DFT-r2SCAN predicts that the Sc_Hf–Sc_Hf complex in ferroelectric orthorhombic HfO2 (charge-state-specific ground-state geometry) (remark: the pair may not be bound; not checked against measurements) has a relaxation volume in charge state -2 with the Fermi level at the valence band maximum of 2.4 Å^3, an Ω_rel for q = -2 with E_F at the conduction-band minimum of -1.2 Å^3, a biaxial strain coefficient of the formation energy ((001) plane, tensile strain positive) in charge state -2, Fermi energy at the valence-band maximum of -20 meV/% and a dE^f/dε under [100] uniaxial tension, charge state -2, E_F = E_V of 36 meV/%.
PBEsol ΔSCF on r2SCAN+rVV10 geometries gives a C atom (bonded to 3 H and C; 1.6 Å above the adsorbate-free surface's top heavy atom) of intact adsorbed acetylacetone (enol) on α-Al2O3(1-102) after hydroxylation, with 4.1 OH/nm² in terminal and 4.1 OH/nm² in bridging positions (coverage = 0.82/nm2) (remark: at best metastable, as a reacted form is lower) a C 1s binding energy (referenced to the vacuum level of the adsorbate-free surface, calibrated to one measured line) of 290.06 eV.
r2SCAN on HSE06 geometries predicts that vanadium in an interstitial position in zinc-blende Si0.5Ge0.5 (an ordered alloy, charge 0, spin 1/2, about C3v symmetry, nucleus: Si with 4 Ge at 2.39 to 2.48 Å and 1 V at 2.43 Å, 2.43 Å from the atom with the most spin, mean of 3 alike) (remark: the ground state is unsure) has a ∫(ρ↑ − ρ↓) dV over the atom's Voronoi cell of -0.002 electrons.
HSE06-D3(BJ) on r2SCAN+rVV10 geometries gives a sliding vdW homobilayer of GaS (0° twist, initial stacking AbbA BccB, final stacking AbbA CaaC) (under 1 GPa of vertical compressive stress, atomic planes lettered upward, capitals mark anions) (remark: not checked against measurements) a change in the electrostatic potential rise from the vacuum below to the vacuum above of 22.5 mV and a switchable 2D polarization (half the absolute change in out-of-plane dipole moment per unit area) of 0.100 pC/m.
r2SCAN+rVV10//rev-vdW-DF2 predicts that the Hf(NH2)F*-to-Hf(HF)(NH)* step over the Hf/N-terminated HfN(100) facet (remark: the same calculation in rev-vdW-DF2 missed its lab check; the path's real top is probably higher; probably too high; only an estimate, as no saddle converged; a reactant or product has no intact minimum) has a barrier height from the adsorbed reactant to the transition state of 3.00 eV.
RPBE on r2SCAN geometries predicts that vacancy-mediated Os diffusion in IrO2 [P4_2/mnm] (Ir sublattice, paired with V_Ir, rich limits at the elemental references or the onset of spontaneous vacancy formation, other compounds not considered) (remark: the same calculation in r2SCAN missed its lab check; diffusion in real samples may be far faster) has an activation energy of diffusion with equilibrium vacancies, Ir-rich of 6.23 eV and an activation energy of diffusion with equilibrium vacancies, O-rich of 4.40 eV.
DFT-r2SCAN gives the (001) facet of BaO3Ti [P4mm] (tetragonal perovskite structure, 16.5 Å slab, relaxed in the 1×1 cell, cut between atomic planes 1.97 Å apart, with O outermost on one side and Ba on the other, on the side cut with Ba outermost, for the Ti atom 1.87 Å below the outermost atom) (remark: in r2SCAN the structure is unstable, or nearly so, even before it's strained; may depend on the slab's thickness) an out-of-plane displacement Δz from the bulk site (positive outward) of -0.07 Å, a lateral atomic relaxation from the bulk-truncated position of 0.00 Å, a Bader charge of 2.27 e and a minimum Ti-O distance of 1.866 Å.
PBEsol ΔSCF on r2SCAN+rVV10 geometries predicts that a C atom (bonded to 3 H and Al; one of 2 alike) of intact adsorbed AlMe2Cl on β-Si3N4(0001) with 6.0 F and 6.0 NH per nm² (coverage 0.67 per nm²) (remark: not checked against measurements) has a C 1s photoelectron binding-energy shift ΔE_b, taking C bonded to 3 H and Al in gaseous AlCl(CH3)2 as zero of -1.43 eV.
rev-vdW-DF2 predicts that SiH4(a) → SiH3(a) + H(a) on Si-terminated t-MoSi2(112) predosed to a coverage of 6.5 I atoms/nm² (slab cell with a surface area of 1.24 nm²) (remark: the layer has a lower arrangement that the search missed; the surface itself rearranges) has a stretched Si-H bond length in the TS geometry (bond breaking) of 1.65 Å, an imaginary frequency of the transition state (magnitude, rigid slab) of 132 cm⁻¹, a total net Bader charge of the adsorbed species in the TS geometry of -0.10 e and a zero-point energy contribution to the forward activation barrier of -0.02 eV.
r2SCAN molecular dynamics gives the recoil ejection of Ga(OH) from the surface of reconstructed amorphous InGaZnO4 with OH (centre-of-mass kick of 16.61 eV on Ga(OH) along the outward normal, anchored by 3 Ga-O bonds, Ga 2.48 Å under the highest atom, 1.16 nm² cell, 0 K, one trajectory, fragment defined as the kicked atoms plus attached ligands, excluding any that came off) (remark: may be off, as the trajectory didn't conserve energy well; a learned potential made the glass) a peak force opposing the fragment's departure of 5.42 eV/Å and a rise of the leaving fragment at the point of greatest force pulling it back of 1.26 Å.
transition-state theory with Eckart tunneling on PW6B95-D3(BJ)//ωB97X-D3(BJ) gives the gas-phase ligand exchange In(C2H5)2F + Zn(C2H5)2 → In(C2H5)3 + Zn(C2H5)F (remark: not checked against measurements; part of the path wasn't followed, so the barrier may be higher; overstated, as the saddle lies below the reactants) a log₁₀[k_∞(100 °C)/(cm³ molec⁻¹ s⁻¹)] of -11.6, a log₁₀[k_∞(200 °C)/(cm³ molec⁻¹ s⁻¹)] of -11.4, a log₁₀[k_∞(300 °C)/(cm³ molec⁻¹ s⁻¹)] of -11.7 and a log₁₀[k_∞(400 °C)/(cm³ molec⁻¹ s⁻¹)] of -12.2.
RPBE predicts that a threefold-coordinated Ga atom with one dangling bond and three N neighbours, near the interface between SiO2 and the polar faces of GaN (0.7 Å into the GaN from interface 1, the Ga face, (0001), of GaN against SiO2, total charge 0, reaction: among the atoms of Ga-F + H2O, a step that breaks Ga-O, Ga-F and O-H and forms Ga-O, Ga-O and F-H) (remark: one path at one site in one model; an end point may not be fully relaxed; may include a change elsewhere in the stack; the path dips below its end; not checked against measurements) has a ΔE of the final state (reference: passivated site alone at q = 0 and free H2O) of 0.51 eV.
DFT-r2SCAN gives self-trapped holes (a peroxide at charge +2) in amorphous Ga-Zn oxide (Ga:Zn = 1:1) (on atoms within a few Å of an O site at the top of the valence band, originally bonded to Ga at 1.99 Å, Zn at 2.00 Å, Zn at 2.04 Å, Ga at 2.05 Å) (remark: a learned potential made the glass; not checked against measurements, and a related check on crystals missed; one site in one model; the holes would rather be in the valence band) a transition level ε(2+/0) measured down from the CBM of 1.72 eV and a transition level ε(2+/0) measured from the VBM of -0.11 eV.
HSE06 ΔSCF on r2SCAN+rVV10 geometries gives an N atom (in NH2; bonded to 2 H, and to Ge of the surface) of the adsorbed product of the step NH3 → NH2* + H* (NH3 dissociates at a bond to H) on p(2×2) asymmetric-dimer reconstruction of clean Ge(100) (coverage = 0.78/nm2) (remark: the product may have lower forms) a N 1s binding energy (referenced to the vacuum level of the adsorbate-free surface, calibrated to one measured line) of 402.53 eV.
r2SCAN on HSE06 geometries predicts that the Y_Hf–Ti_Hf complex in ordered Hf0.5Zr0.5O2 [Pc] (polar orthorhombic phase, Hf and Zr in alternate (001) planes, charge 0, spin 1/2, about C1 symmetry, nucleus: Zr with 7 O at 2.03 to 2.25 Å, 3.18 Å from the atom with the most spin) (remark: a lower, rearranged state exists) has a ∫(ρ↑ − ρ↓) dV over the atom's Voronoi cell of -0.005 electrons.
binary-encounter-Bethe (BEB) theory on G0W0 levels//ωB97X-D3(BJ) predicts that gaseous SnF(NH2) (name: amidofluorotin) (remark: not checked against measurements) has a total electron-impact ionization cross section at 70 eV of 7.90 Å², a total electron-impact ionization cross section at 100 eV of 7.74 Å², a total electron-impact ionization cross section at 200 eV of 6.25 Å², a total electron-impact ionization cross section at 500 eV of 3.74 Å² and a total electron-impact ionization cross section at 1000 eV of 2.28 Å².
r2SCAN+rVV10 on rescaled r2SCAN geometries predicts that P trapped at a vacancy of Si in Ni3Si [Pm-3m] (relative to the defect-free crystal, P adjacent to 12 Ni, PH3 as P source and H2 as by-product, pure Si as reservoir for the removed Si) (remark: not checked against measurements) has a solution energy E_sol excluding zero-point energy of 0.49 eV and an energy of solution corrected for zero-point vibrations using r2SCAN frequencies of 0.29 eV.
TASK on r2SCAN+rVV10 geometries predicts that the IrO2/o-Hf0.5Zr0.5O2/IrO2 stack in short circuit ((001)-oriented Pca2_1 film, O-terminated (100) electrodes) (8 cation planes thick, ordered alloy, rutile IrO2 strained to fit the film, abrupt single-domain model, polarization counted from cubic fluorite, with 1 O removed for each outermost cation at its top interface, polarized toward the top interface) (remark: the same calculation in HSE06 missed its lab check; some inner layers became tetragonal or distorted; an electrode reconstructed) has an electron SBH at the interface on the tail side of the polarization vector of 4.20 eV, an electron injection barrier at the electrode to which the polarization points of 2.05 eV, a hole SBH at the interface on the tail side of the polarization vector of 1.14 eV and a Φ_p (P pointing toward the interface) of 3.29 eV.
DFT-PBEsol gives migration of the Ni_W–V_W pair in W (path: the lowest for long-range travel) (remark: this method missed its lab check) a lowest eigenvalue of the saddle-point elastic dipole tensor relative to the orientation-averaged ground state (positive for lattice expansion) of -4.6 eV, a middle eigenvalue of ΔP = P_saddle − ⟨P_ground state⟩, with ⟨ ⟩ the average over orientations (positive for lattice expansion) of 2.2 eV and a largest principal value of the saddle-point elastic dipole tensor relative to the orientationally averaged ground-state dipole tensor (positive for lattice expansion) of 2.4 eV.
RPBE on rescaled r2SCAN geometries gives a free-standing 0.47 nm diameter [100] nanowire of Al3Zr [I4/mmm] (D0₂₃ structure, repeat unit Al3Zr (4 atoms)) (remark: not checked against measurements) an E − E_bulk per atom at 0 K of 1.667 eV atom⁻¹ and an energy relative to bulk, normalised to the nominal surface area (T = 0 K) of 1.78 J m⁻².
ωB97M-V//ωB97X-D3(BJ) predicts that gaseous PtCl2(cod) (name: dichloro(1,5-cyclooctadiene)platinum) has a proportion of Cl 3p character in the vertically ionised molecular orbital of 61 %, a proportion of Pt 5d character in the vertically ionised molecular orbital of 32 %, a proportion of C 2p character in the vertically ionised molecular orbital of 4 % and a root-mean-square radius of the orbital emptied on vertical ionisation of 2.0 Å.
HSE06 on r2SCAN geometries predicts that rutile GeO2 (P42/mnm) with a 6.25% Ta fraction on the Ge sublattice (2.2×10²¹ cm⁻³) (neutral dopants arranged periodically, fixed undoped r2SCAN cell, without spin-orbit interaction) (remark: not checked against measurements) has a CB velocity ratio (doped/undoped, corrected for zone folding, at the E_F expected for 1 e⁻ per dopant) of 0.98, a conduction-band unfolding weight at the nominal Fermi energy for one electron per impurity of 91 %, a contribution of tantalum orbitals to the conduction band at the hypothetical Fermi surface for one electron per dopant of 1.2 % and a wavefunction weight of the undoped conduction band on the replaced atom, at the nominal Fermi level for one electron per impurity atom of 3.4 %.
harmonic transition-state theory on rev-vdW-DF2 predicts that CH3C(N)NCH2O* + O* -> CH3C(N)NCHO* + OH* on Cu (111) (remark: this method missed its lab check on barriers) has a log10 of the forward rate coefficient in s⁻¹ per surface site at 200 °C, for unit coverages of the reactants of 5.2, a log10 of the forward rate coefficient in s⁻¹ per surface site at 300 °C, for unit coverages of the reactants of 6.5, a log10 of the forward rate coefficient in s⁻¹ per surface site at 400 °C, for unit coverages of the reactants of 7.5 and a log10 of the backward rate constant in site⁻¹ s⁻¹ at 300 °C and unit coverages of -3.0.
DFT-r2SCAN gives rutile GeO2 (P42/mnm) with Cl on 3.12% of the O sites (2.2×10²¹ cm⁻³) (periodic array of neutral dopants, at the undoped r2SCAN lattice, no spin-orbit coupling) (remark: the same calculation in HSE06 missed its lab check) a Fermi energy measured from the top of the valence band of 3.910 eV, an optical band gap widening of 1.759 eV, an optical effective mass of the conduction electrons of 0.607 mₑ and an intraband plasma frequency of 2.25 eV.